Formula, Space group, System, Method, Remark, Result, experimental value
SrCaTi2O6, I-42m, -, r2SCAN+D3(BJ), -, computed max. energy gap near E_F 2.602 eV; computed energy gap between occupied and unoccupied states 2.602 eV, -
GaBSb2 (11-20) surface, R3m, 8.0 Å thick film, DFT (PBEsol), -, surface energy σ 0.5 J m-2, -
alpha-PbO2-type titanium(IV) oxide (001) surface, -, 9.9 Å thick film, LDA+U, doubtful: it includes the strain energy of another functional's geometry, surface energy σ 1.5 J m-2, "TiO2 (rutile, P42/mnm): mean surface energy = 2.2 J/m² (calorimetry)"
Ge3C, P3m1, "neutral missing Ge atom (next to 3 C), supercell of 36 atoms", GFN1-xTB (tight binding), -, density of states within about 0.4 eV of the Fermi energy 0.224 states/eV per atom, -
Ba2ZrSnO6, P4/mmm, "In incorporated on the Zr sublattice, 1 out of 4", DFT-LDA, doubtful, total spin magnetic moment of the cell 0.275 Bohr magnetons; highest spin magnetic moment among all atomic sites 0.025 Bohr magnetons, -
Cs2PtC2, P-3m1, "Au incorporated on the Pt sublattice, 1 out of 6", DFT (PBE), "doubtful: the moment doesn't fit the electron count, so bands are partly filled on this k-mesh", total spin magnetic moment of the cell 0.778 Bohr magnetons; highest spin magnetic moment among all atomic sites 0.085 Bohr magnetons, -
GaSc3O6, R3, -, HSE06 hybrid DFT, -, computed bandgap energy 6.2 eV, -
SnPtS4, P2/m, "2D sheet, 1L", HSE06 hybrid DFT, -, ionisation energy 6.8 eV, -